DFT results

Task: estimate the r2SCAN result for In$_{2}$Ga$_{2}$AlP$_{5}$ in R3m, #160 (ε$_{biax}$ = -1.2% in the (0001) plane).
Answer: CBM effective mass 0.14 m_e